Simulation summary

At the r2SCAN meta-GGA level, YMgAg2 (Fm-3m) shows a mean Bader basin volume (Y) of 16.0 Å³, a mean Bader basin volume (Mg) of 7.3 Å³ and a mean Bader basin volume (Ag) of 30.5 Å³.

According to r2SCAN+rVV10, LaRb$_{2}$CsI$_{6}$ (No. 146) has a mean Bader basin volume (Cs) of 40.6 Å³, a mean Bader basin volume (Rb) of 30.5 Å³, a mean Bader basin volume (La) of 23.4 Å³ and a mean Bader basin volume (I) of 59.5 Å³.

According to r2SCAN meta-GGA, Al$_{8}$ZrY$_{3}$ (No. 156) has a mean Bader basin volume (Y) of 16.7 Å³, a mean Bader basin volume (Zr) of 18.9 Å³ and a mean Bader basin volume (Al) of 20.7 Å³.

According to r2SCAN+rVV10, C$_{4}$H$_{20}$FO$_{4}$P (No. 88) has a mean Bader basin volume (C) of 12.6 Å³, a mean Bader basin volume (H) of 4.0 Å³, a mean Bader basin volume (P) of 6.1 Å³, a mean Bader basin volume (O) of 18.6 Å³ and a mean Bader basin volume (F) of 15.2 Å³.

According to r2SCAN meta-GGA, SrCaAu2As2 (P-3m1) has a mean Bader basin volume (Sr) of 18.9 Å³, a mean Bader basin volume (Ca) of 13.8 Å³, a mean Bader basin volume (Au) of 27.4 Å³ and a mean Bader basin volume (As) of 26.8 Å³.

At the r2SCAN meta-GGA level, CuAsO4 (C2/c) shows a mean Bader basin volume (Cu) of 10.7 Å³, a mean Bader basin volume (As) of 7.4 Å³ and a mean Bader basin volume (O) of 15.4 Å³.

According to r2SCAN meta-GGA, Ir$_{4}$MgY$_{2}$Ge$_{3}$ (No. 115) has a mean Bader basin volume (Y) of 15.1 Å³, a mean Bader basin volume (Mg) of 5.4 Å³, a mean Bader basin volume (Ir) of 24.4 Å³ and a mean Bader basin volume (Ge) of 15.6 Å³.

According to r2SCAN meta-GGA, Al$_{2}$Ir$_{2}$Ca (No. 127) has a mean Bader basin volume (Ca) of 12.1 Å³, a mean Bader basin volume (Ir) of 28.2 Å³ and a mean Bader basin volume (Al) of 5.9 Å³.

According to r2SCAN meta-GGA, PdIrMg$_{2}$ (No. 123) has a mean Bader basin volume (Mg) of 5.1 Å³, a mean Bader basin volume (Ir) of 26.4 Å³ and a mean Bader basin volume (Pd) of 24.1 Å³.

According to r2SCAN meta-GGA, Sn$_{2}$Pd$_{2}$Li (No. 164) has a mean Bader basin volume (Li) of 3.5 Å³, a mean Bader basin volume (Pd) of 22.6 Å³ and a mean Bader basin volume (Sn) of 22.7 Å³.

At the r2SCAN meta-GGA level, Sn$_{3}$YLa$_{4}$ (No. 140) shows a mean Bader basin volume (La) of 27.2 Å³, a mean Bader basin volume (Y) of 21.8 Å³ and a mean Bader basin volume (Sn) of 41.6 Å³.

At the r2SCAN meta-GGA level, Zn$_{4}$HfMg$_{3}$ (No. 139) shows a mean Bader basin volume (Mg) of 6.3 Å³, a mean Bader basin volume (Hf) of 17.5 Å³ and a mean Bader basin volume (Zn) of 25.5 Å³.